{"formula": "δ′-Ti2N", "sg": "I41/amd", "case": "neutral N vacancy, 30-atom cell, N-rich", "xc": "r2SCAN", "E_f [eV]": 4.83}
{"formula": "MoTaS2Se2", "sg": "P-6m2", "case": "neutral Se-on-S antisite, 24-atom cell, from the pure elements", "xc": "PBE+D3(BJ)", "E_f [eV]": 0.60}
{"formula": "Bi2Sb2Se3Te3", "case": "neutral selenium vacancy (next to 3 Bi and 3 Sb) in a sheet, relative to the pure elements, supercell of 20 atoms", "xc": "MACE-MPA-0+D3(BJ) (machine-learned potential)", "E_f [eV]": 1.93}
{"formula": "Cd4Se3Te", "sg": "P3m1", "case": "neutral Te vacancy, 32-atom cell, from the pure elements", "xc": "PBE", "E_f [eV]": 2.16}